Calculated properties

OsAl (space group Pm-3m), P trapped at a vacancy of Os, P next to 7 Os and 4 Al, one Al atom moved from its own site to a site of Os, including the vacancy's formation, P taken from P2 gas, removed Os referred to the pure element; PBEsol on rescaled r2SCAN geometries (remark: not checked against measurements); solution energy without ZPE correction -1.05 eV; dissolution energy with r2SCAN zero-point correction -1.02 eV
Ni(cyclo[C(CHCH3)CHCHCHCH])(EtCp) adsorbed on Ni/Si-terminated NiSi(111) precovered with 1.3 (EtCp) per nm², simulation cell of 1.54 nm² in the surface plane; rev-vdW-DF2 (remark: this method missed its lab check on clean surfaces; an adsorbed state may be short-lived); shift in adsorption energy vs. the clean surface (positive if weaker) 0.73 eV
non-crystalline SiOCN with 11 atom % H (represented by Si40O40N18C10H14), reaction Si-O + CH3OH → Si-OCH3 + H-O of one molecule with one Si-O bond, one bond chosen as representative, 1.62 Å long, coordination 2 O + 2 N at the attacked Si and 2 Si at the leaving O, angle at that O 130°; PBE0-D3(BJ) on r2SCAN+rVV10 geometries (remark: the glass is a bond-switching model); calculated E_LUMO − E_HOMO at Γ for the starting cell without the molecule 6.04 eV; calculated Γ–Γ gap of the periodic cell at the reactant-complex geometry 6.07 eV; calculated electronic gap of the cell at k = 0 in the transition state (TS) 5.91 eV; calculated HOMO–LUMO gap of the product cell at Γ 6.18 eV
undercoordinated C site (three Si neighbors, one dangling bond) to which H has been added near the boundary between SiO2 and the polar planes of 4H-SiC (model 4), depth 0.9 Å in the 4H-SiC, SiO2 on C-face (000-1), interface 2; HSE06 (remark: one site in one model; a lower structure may be missing; this method missed its lab check); detachment energy of hydrogen as a free atom, with the charge state staying at 0 4.37 eV; E_bind relative to an isolated H atom (Fermi energy at the 4H-SiC VBM, positive for exothermic binding) 4.37 eV; H binding energy Eb (free-atom reference, positive if bound, EF at 4H-SiC midgap) 4.37 eV; hydrogen binding energy referenced to the isolated atom in the n-type limit (Fermi energy at the CBM of 4H-SiC, positive if favorable) 2.94 eV
α-quartz silica, zirconium–hafnium complex (Zr_Si–Hf_Si), energetically preferred configuration in each charge state; HSE06 (remark: the supercell may bias an open shell's anisotropy; depends on the cell's size; not checked against measurements); lowest eigenvalue of the elastic dipole tensor in charge state +1, with the Fermi level at the VBM (positive for lattice expansion) -3.3 eV; intermediate principal value of the elastic dipole tensor (positive = expansive) for charge state +1, Fermi level at the VBM 1.9 eV; most positive principal value of the elastic dipole tensor for charge state +1, Fermi level pinned at the VBM (positive for an expansive defect) 12.8 eV
am-Al2O3 with a surface OH concentration of 7.2 per nm², O atom (bonded to P, and to Al of the surface) of intact adsorbed BuPO3H2, adsorbed at a surface density of 0.45 × 10¹⁴ per cm²; PBEsol ΔSCF on r2SCAN+rVV10 geometries (remark: not checked against measurements; one small patch, and a learned potential made the glass; the surface is metastable, as it has a lower form); core-level O 1s binding-energy shift (relative to O bonded to P in gaseous BuPO3H2) 0.51 eV
uncoated MgO(100) substrate, ordered monolayer of the sulfonic acid C18H38O3S (R-SO3H → RSO3* + H*, R = octadecyl, H* on a surface anion), 2-molecule cell, 4.55 molecules/nm²; r2SCAN+rVV10 on rev-vdW-DF2 geometries (remark: this kind of calculation missed its lab check; such changes were mostly too negative); ΔWF upon coating (vacuum-level offset, band bending not included) 1.43 eV
surface reaction CH3OH_ads → CH2OH_ads + H_ads on Ru(0001) with 2.0 × 10¹⁴ cm⁻² of preadsorbed CH2CHCHCH2, simulation cell of 1.02 nm² in the surface plane; optB88-vdW//rev-vdW-DF2 (remark: not checked against measurements); reaction energy for separately adsorbed reactants and products -0.12 eV
hydroxylated monoclinic HfO2(001) slab carrying 7.6 bridging OH groups per square nanometer, band of the antisymmetric Hf-O stretch of O bonded to three Hf (the 2nd highest in wavenumber of 3 such; one mode per cell) at the reacting site before the step O-H* + (O)2HfCl2* → (O)3HfCl* + HCl (earlier: HfCl4 binds at O-H and loses Cl as HCl, then the grafted group loses Cl as HCl to another O-H; one surface proton had also moved), lateral cell size 1.1 nm²; r2SCAN+rVV10; avg. bond length (stretching bonds) 2.036 angstrom; Cartesian interatomic force constant along the bond 11.3 eV/Å²; relative contribution of the named vibration to the band 58 %
complex of chlorine with a Si dangling bond (back-bonded to 2 Si + 1 O) in the near-interface region of SiO2 on Si(001), 1.3 Å on the silicon side of interface no. 1; HSE06 (remark: one site in one model); total spin moment in charge state 0 0.00 μB; Cl–Si bond length, the shortest bond of the Cl atom, in charge state 0 2.043 angstrom; intrinsic atomic orbital (IAO) partial charge of Cl in charge state 0 -0.27 e
Si-N bond-breaking step for H-rich SiN_x:H or polysilazane (cluster model SiH3-NHSiH3) reacting with H3PO4 in water, with 3 extra explicit water molecules and 1 M etchant, via an associative route; r2SCAN-D4/SMD//B3LYP-D4 (remark: this method missed its lab check; rough, as its top isn't a saddle; ωB97M-V's Si-N barriers are far below those from measured etch rates); effective activation Gibbs energy at 25 °C (maximum rise above the lowest preceding minimum, reactants included) 52.7 kJ/mol; per-bond log10 TST rate (rate in s⁻¹) for 1 M etchant at T = 25 °C 3.6
all-amorphous HfO2-on-InGaZn4O7 stack, O atom (bonded to 1 H at 1.01 Å, 1 Zn at 1.99 Å and 2 Hf at 2.13 to 2.66 Å; bonded to the added H; 0.4 Å into the amorphous HfO2 from the interface) at a Zn vacancy with added H (charge -1; 1.4 Å into the amorphous InGaZn4O7 from the interface) in a stack; PBEsol ΔSCF on HSE06 geometries (remark: atoms' shifts narrowly missed their lab check; one small model of the interface; includes a wider rearrangement of the stack; the passivant doesn't stay bonded at the defect); O 1s binding energy shift relative to the average inside the defect-free amorphous HfO2 1.09 eV; ΔE_init(O 1s) relative to the mean binding energy inside defect-free a-HfO2 0.66 eV; O 1s CLS, screening part (ref. mean line inside defect-free a-HfO2) 0.43 eV
amorphous In-Ga-Zn-O (In:Ga:Zn = 2:1:1), O atom (bonded to 1 In, 1 Ga and 1 Zn at 1.83 to 2.10 Å), non-defective cell, melt-quench realization 8; r2SCAN with semicore states (remark: such values missed their lab check; a learned potential made the glass); ¹⁷O quadrupole coupling constant (C_Q) 5.41 MHz
polar orthorhombic (Pca21) Hf0.5Zr0.5O2 with Sr on 3.12% of the cation sites and compensating vacancies on 1.56% of the O sites, (001) film at -2% biaxial strain, one quasi-random Zr16Hf15SrO63 cell, uniform polarization reversal with oxygen crossing the cation planes, through Pbcm; HSE06 on r2SCAN+rVV10 geometries (remark: not checked against measurements); transition-state energy for polarization switching, relative to the initial polar state 151.0 meV per formula unit
4H-SiC (space group P63mc), Ti on Si's site next to interstitial N, 4H polytype, charge 0, spin 1/2, on the quasi-cubic site of Si, about Cs symmetry, nucleus: Si with 1 N at 1.67 Å and 3 C at 1.85 to 1.86 Å, 1.67 Å from the atom with the most spin; HSE06 (remark: the isotropic part lacks core polarization); ²⁹Si a_iso 21.5 MHz; anisotropic part b of the silicon-29 hyperfine interaction (where A∥ = a + 2b) 0.25 MHz
substitutional Zn on an Si site near the amorphous SiO2/amorphous InGaZnO4 interface, z = 1.0 Å into a-SiO2 (z = 0 at interface 1), bonding neighbors: 4 O; HSE06 (remark: one site in one model; includes a wider rearrangement of the stack; involves a charge at which the stack's own anions bond to each other; not converged with the cell's size; this method missed its lab check); (+1/-2) charge transition level above the VBM of amorphous SiO2 2.05 eV; CTL (+1/-2) depth below the a-SiO2 CBM 5.42 eV